crystal & theory & Os spin moment [μ_B] \\
\hline
beta-pyrochlore RbOs2O6 & vdW-DF-cx & 0.00 \\